Calculated properties

crystal  case  theory  remark  result
[BiCl5(H2O)]²⁻ anion in water  octahedral, S = 0  B3LYP-D4/C-PCM with no outer waters  -  shortest bismuth–chlorine bond length 2.655 Å; max. Bi-Cl bond distance 2.767 Å; bismuth–water bond length 2.686 Å
gas-phase dissociative electron attachment e⁻ + SiH2(NCMe) → SiH(NCMe)⁻ + H  NCMe: acetonitrile  ωB97M-V//ωB97X-D3(BJ)  not checked against measurements  thermodynamic threshold (T = 0 K) 2.03 eV
beta-trisilicon tetranitride  Ta-for-Si substitution (Ta_Si), N↑ − N↓ equivalent to 1 μB at q = 0 and 0 μB at q = -1  DFT (r2SCAN)  the spin is unsure; a lower electronic state was found; from an extrapolated curve; such barriers missed their lab check, and real ones can be far lower  classical hole capture barrier at charge -1 from the configuration coordinate diagram 1.23 eV
pair of neutral Li and Pt atoms in vacuum  μ < 0 if Pt is δ−, lowest-energy electronic solution found  scalar-relativistic r²SCAN  -  electric dipole moment μ(r = 1.5 Å) -2.97 D; electric dipole moment μ(r = 1.6 Å) -3.86 D; electric dipole moment μ(r = 1.8 Å) -4.21 D